First-principles data

compound	case	functional	remark	transition level above valence band of amorphous InGaZnO4 (+1/0) [eV]
O vacancy with 2 N replacing 2 neighboring O near the a-SiO2/a-InGaZnO4 interface (model 2)	3.2 Å deep in a-InGaZnO4, measured from interface 1	TASK	one site in one model; a metastable level in HSE06; the glass itself may hold the carrier; a nearby site is lower; a lower state of another sort isn't counted; includes a wider rearrangement of the stack; the same calculation in HSE06 missed its lab check	0.71